DFT results

Ba$_2$GaAl$_4$Si$_3$ in P$\bar{4}$m2 was studied in HSE, where its density of states within about 0.4 eV of the Fermi level equals 0.299 states/eV per atom.